First-principles data

BaTiO$_3$-based perovskite alloy with 6 Ca on the Ba sublattice and 6 Hf on the Ti sublattice per 8 formula units, Cc structure, single quasi-random supercell, no applied stress, pseudo-cubic axes a, b, c from shortest to longest by PBEsol on r²SCAN+rVV10 geometries (remark: not checked against measurements) -> mean Born effective charge Z*$_{aa}$ of Hf 5.80 e, average Z*$_{bb}$(Hf) 5.80 e, average Born effective charge of Hf along the c axis 5.67 e, mean Born effective charge Z*$_{aa}$ of Ti 5.66 e, average Z*$_{bb}$(Ti) 5.66 e, average Born effective charge of Ti along the c axis 5.32 e
Ruddlesden-Popper Sr$_4$Ti$_3$O$_{10}$ supercell (2 f.u.) in which Hf replaces 2 of the Ti atoms, lowest-energy ordering found, relaxed to zero stress, SG P21/c, in-plane axes of the ideal Ruddlesden-Popper cell labeled a ≤ b by PBEsol on r²SCAN+rVV10 geometries (remark: not checked against measurements; the Ruddlesden-Popper cell can't hold tilts that may lower it; its symmetry isn't settled) -> mean Born effective charge Z*$_{aa}$ of Hf 5.76 e, average Z*$_{bb}$(Hf) 5.76 e, average Born effective charge of Hf along the c axis 6.15 e, mean Born effective charge Z*$_{aa}$ of O -2.94 e, average Z*$_{bb}$(O) -2.94 e, average Born effective charge of O along the c axis -2.84 e